* diamond-cubic germanium, sulfur–vacancy pair (V$_\text{Ge}$–S$_\text{Ge}$), at the measured lattice, charge -1, spin 1/2, about Cs symmetry, nucleus: Ge with 4 Ge at 2.45 to 2.46 Å, 4.28 Å from the atom with the most spin, mean of 2 alike: r2SCAN on HSE06 geometries (remark: probably depends on the cell's size; sensitive to the k-mesh; the isotropic part lacks core polarization) isotropic component of the germanium-73 hyperfine tensor -5.45 MHz, ⁷³Ge axial hyperfine parameter b (defined by A∥ = a + 2b) -1.29 MHz